DFT results

According to transition-state theory on rev-vdW-DF2//r2SCAN+rVV10, the reaction C4H9S* + NH3 → BuSH + NH2* at a full inhibitor layer of butanethiol (bound by BuSH → C4H9S* + ½ H2; 6.1 per nm²) on bare (110) face of tungsten (1.48 nm² cell, gas at 10 Pa) (remark: r2SCAN+rVV10 missed its lab check on layers' densities and losses; includes a rearrangement of the surface; the loss may only thin the layer) has a log10 of the net rate per site in s⁻¹ at 150 °C, ignoring competing reactions of -13.3, a log10 of the net rate per site in s⁻¹ at 250 °C, ignoring competing reactions of -10.6, a log10 of the net rate per site in s⁻¹ at 350 °C, ignoring competing reactions of -8.8 and a log10 of the net rate per site in s⁻¹ at 450 °C, ignoring competing reactions of -7.4.

According to transition-state theory on rev-vdW-DF2//r2SCAN+rVV10, tetrakis(dimethylamido)hafnium adsorbed on a full inhibitor layer of HCOOH (bound by HCOOH + OH* → CHO2* + H2O; 6.7 per nm²), less one molecule per cell, on OH-terminated amorphous HfO2 (6.7 OH nm⁻²) (1.19 nm² cell) (remark: not checked against measurements; one patch of a glass that a learned potential made; with estimated vibrations) has a decadic logarithm of the molecular desorption rate constant in s⁻¹ at 150 °C of 12.8.

At the rev-vdW-DF2//r2SCAN+rVV10 level, the reaction O-H* + Ni(dmap)2 → O-Ni(dmap)* + Hdmap (Ni(dmap)2 = bis(1-dimethylamino-2-propoxo)nickel) at a full inhibitor layer of (dimethylamino)trimethylsilane (bound by SiMe3(NMe2) + H* → SiC3H9* + C2H7N; 2.8 per nm²), less one molecule per cell, on OH-terminated amorphous SiO2 (4.1 OH nm⁻²) (1.45 nm² cell) (remark: not checked against measurements; one patch of a glass that a learned potential made; the slab has a lower form) shows an E(separated products) − E(separated reactants) of 0.75 eV.

At the r2SCAN+rVV10 level, an inhibitor layer of CF3C2H4SH (bound by CF3C2H4SH → C3H4SF3* + ½ H2) on bare TiN(100) surface (1.78 nm² cell) (remark: this method missed its lab check on layers' densities and losses; its electronic state is in doubt; the full layer is bonded otherwise than a lone molecule) shows a coverage at saturation, defined by site exhaustion or by further molecules gaining over 0.7 eV less than the first of 5.6 molecules per nm².

At the rev-vdW-DF2//r2SCAN+rVV10 level, the reaction NiCp2 → C10H9Ni* + H* (by C-H scission; NiCp2 = bis(cyclopentadienyl)nickel) at a full inhibitor layer of (dimethylamino)trimethylsilane (bound by SiMe3(NMe2) → SiC5H14N* + ½ H2; 1.9 per nm²) on bare Ru(0001) (1.57 nm² cell) (remark: not checked against measurements; the inhibitors move aside, over an unknown barrier; the top may be a constrained point on the way into the layer) shows an apparent barrier (transition state vs. separated reactants) of 0.31 eV and an E_TS(inhibited) − E_TS(uninhibited), each at its best site of 3.95 eV.